Simulation summary

1. Si3Ge (P-4m2) with C on 0.521% of the Si sites (1.9×10²⁰ cm⁻³), ordered alloy, periodic array of neutral dopants, site beside 4 Si, at the undoped r2SCAN lattice, a competing form, moved to the site beside 2 Si and 2 Ge, site symmetry mm2: r2SCAN (remark: not checked against measurements) E_rel vs. the preferred configuration of -42m site symmetry 0.28 eV, average bond length around C 2.058 Å, shortest C nearest-neighbor distance 1.996 Å, maximum C–ligand bond length 2.120 Å, C off-center displacement 0.04 Å